formula & space group & theory & min. optical phonon freq. at Γ (imag. as negative) [cm-1] \\
\hline
Y$_{2}$NiSi & Amm2 & PBEsol & 122.3 \\